{"compound": "reaction Rh(acac)(CO)2(g) + 1/2 [AlCl3]2(g) + 2 H2(g) → RhAl(s) + CH3CCC(CH3)O(g) + 2 CO(g) + 3 HCl(g) + H2O(g)", "system": "acac: acetylacetonate", "method": "ωB97M(2) with measured sublimation enthalpies and rev-vdW-DF2's formation energy of the solid", "remark": "the same calculation in ωB97M-V missed its lab check", "ΔH_r at 298 K [eV]": 4.09}
{"compound": "wurtzite GaN", "space_group": "P63mc", "system": "interstitial Ni", "method": "HSE06 hybrid DFT", "remark": "a lower state may be missing; a further charge may be stable; this method missed its lab check", "maximum stable charge state, q_max [e]": 2, "lower end of the stable charge-state range [e]": 0.00}
{"compound": "short-circuited Mo(110)/Pca2_1-Hf₀.₅Zr₀.₅O₂(001)/Mo(110) heterostructure", "system": "8 cation planes thick, ordered alloy, bcc Mo strained to fit the film, abrupt single-domain model, polarization counted from cubic fluorite, with Nb in place of all the outermost cations and 1/2 O added for each outermost cation at its top interface, polarized away from the top interface", "method": "TASK on r²SCAN+rVV10 geometries", "remark": "not checked against measurements", "top-contact Schottky barrier for electrons minus that of the stoichiometric contact [eV]": 0.51}
{"compound": "electron-induced dipolar dissociation of gaseous SnCl₂Br into Br⁻ and SnCl₂⁺", "method": "r²SCAN-D4//ωB97X-D3(BJ)", "remark": "not checked against measurements", "E_th (thermochemical, 0 K) [eV]": 8.04}
{"compound": "Pd", "space_group": "Fm3̄m", "system": "cadmium as a solute on the (111) face, unreconstructed vicinal (332) surface, close-packed B-type steps (triangular microfacet), terrace width 12.7 Å, Cd adatom in an fcc hollow site on the terrace, one per 8.2 Å of step length", "method": "GGA-PBEsol", "Δz above the unrelaxed top layer of the terrace [Å]": 2.13, "minimum Cd-Pd distance [Å]": 2.67}
{"compound": "nitrogen incorporated in place of oxygen in an amorphous In-Zn-O network (In-to-Zn ratio of 1 to 5)", "system": "charge -1, as a nitride ion, with N bonded to Zn at 1.90 Å, Zn at 1.90 Å, Zn at 1.91 Å, Zn at 1.93 Å", "method": "r2SCAN meta-GGA", "remark": "a learned potential made the glass", "maximum harmonic wavenumber ν̃_max of the defect atoms, host held fixed [cm^-1]": 617, "AIM charge q(N) of that atom [e]": -1.49}
{"compound": "a-HfO₂ with an OH site density of 6.7 sites/nm²", "system": "reaction Hf(NMe2)4 → Hf(NMe2)3* + NMe2* (Hf(NMe2)4 = tetrakis(dimethylamido)hafnium), lateral cell area: 1.19 nm²", "method": "rev-vdW-DF2//r²SCAN+rVV10", "remark": "r2SCAN+rVV10 missed its lab check on barriers; one patch of a glass that a learned potential made", "apparent activation energy relative to the separated reactants [eV]": -1.68}
{"compound": "(111)-oriented SrTiO₃/SrHfO₃ perovskite superlattice", "system": "alternating 1 and 3 cation layers, zero stress, space group P21/c, pseudocubic axes with a ≤ b ≤ c", "method": "GGA-PBEsol", "remark": "not checked against measurements", "cell length a [Å]": 4.020, "lattice constant b [Å]": 4.033, "cell length c [Å]": 4.033, "V_f.u. [Å³]": 65.37, "average bond angle at the anions bridging octahedra [°]": 159.2, "maximum deviation from 90° of the angles between lattice vectors [°]": 0.1}